Crystal; Symmetry; Case; Method; Remark; Result; experimental value
AlB2-type yttrium disilicide; -; ε_biax = +1% in the (0001) plane; PBEsol; -; lowest zone-center optical phonon frequency (negative if imaginary) 145.5 cm^-1; -
GeSiO4; Cmmm; -; SevenNet-l3i5+D3(BJ) (machine-learned potential); -; lowest zone-center optical phonon frequency (negative if imaginary) 182.9 cm^-1; -
LaCuTa2O7; I-4m2; -; SevenNet-l3i5 (machine-learned potential); -; lowest zone-center optical phonon frequency (negative if imaginary) 43.01 cm^-1; -
hcp gold; P63/mmc; -; EAM (force field); -; lowest zone-center optical phonon frequency (negative if imaginary) 49.36 cm^-1; -
Li2O; Pn-3m; -; PET-MAD-S 1.6 (machine-learned potential); -; lowest zone-center optical phonon frequency (negative if imaginary) -117.8 cm^-1; -
Ga2CuIn; P4/mmm; -; MACE-MPA-0 (machine-learned potential); doubtful: it relaxed to a cell whose proportions differ from the given one's by over 8%; lowest zone-center optical phonon frequency (negative if imaginary) -83.07 cm^-1; -
LuNi2Si2; I4/mmm; ε_biax = -1% in the (001) plane; PBEsol; -; lowest zone-center optical phonon frequency (negative if imaginary) 142.7 cm^-1; -
WReO6; P4/mmm; -; PET-OMat-S (machine-learned potential); -; lowest zone-center optical phonon frequency (negative if imaginary) 56.49 cm^-1; -
Mg4SeTe3; P3m1; ε_biax = -1.5% in the (0001) plane; LDA; -; "lowest zone-center optical phonon frequency (negative if imaginary) 27.59 cm^-1; average ε_∞ 5.491"; -
trigonal Te; P3121; -2% biaxial strain in the (0001) plane; PBE+D3(BJ); -; lowest zone-center optical phonon frequency (negative if imaginary) 78.95 cm^-1; -
NbWS4; -; nanosheet, under an in-plane biaxial strain of +2.4%; r2SCAN; -; lowest zone-center optical phonon frequency (negative if imaginary) 130.7 cm^-1; -
rutile SnO2; P42/mnm; at 12 GPa; rigid-ion Morse (force field); -; lowest zone-center optical phonon frequency (negative if imaginary) 136.3 cm^-1; -
wurtzite indium(III) antimonide; -; ε_biax = +1.2% in the (11-20) plane; PET-OMAD-S+D3(BJ) (machine-learned potential); -; lowest zone-center optical phonon frequency (negative if imaginary) 28.24 cm^-1; -
InGaNAs; P3m1; -; PBE; -; lowest zone-center optical phonon frequency (negative if imaginary) 47.61 cm^-1; -
SrAlS2F; P4/mmm; -; PET-MAD-S 1.6 (machine-learned potential); -; lowest zone-center optical phonon frequency (negative if imaginary) 107.0 cm^-1; -
zirconium trisulfide (ZrS3); P21/m; -; MACE-MPA-0+D3(BJ) (machine-learned potential); -; lowest zone-center optical phonon frequency (negative if imaginary) 63.24 cm^-1; -
brannerite-type thorium titanate; -; -; r2SCAN; -; lowest zone-center optical phonon frequency (negative if imaginary) 113.5 cm^-1; -
sulphur (S); P3121; -; r2SCAN; -; lowest zone-center optical phonon frequency (negative if imaginary) 93.00 cm^-1; -
InGa2As3; Imm2; ε_biax = +1% in the (010) plane; rev-vdW-DF2; doubtful: the pseudopotential, basis or grid may have caused an error; lowest zone-center optical phonon frequency (negative if imaginary) -37.17 cm^-1; -
CSi3; P3m1; -; GFN1-xTB (tight binding); -; lowest zone-center optical phonon frequency (negative if imaginary) 126.4 cm^-1; -
Na3As-type sodium antimonide; -; uniaxial strain ∥ [1-100]: +1%; PBEsol; -; lowest zone-center optical phonon frequency (negative if imaginary) 44.78 cm^-1; -
yttrium tantalate (YTaO4); P-4m2; same cell size and shape as InTaO4; PBE; -; lowest zone-center optical phonon frequency (negative if imaginary) -152.9 cm^-1; -
cubic SrTiO3; Pm-3m; -; LDA; -; "lowest zone-center optical phonon frequency (negative if imaginary) 22.39 cm^-1; average ε_∞ 6.319"; electronic permittivity 6.2 (from n squared)
InSnTe2; P4/mmm; -; PBEsol; -; lowest zone-center optical phonon frequency (negative if imaginary) 30.01 cm^-1; -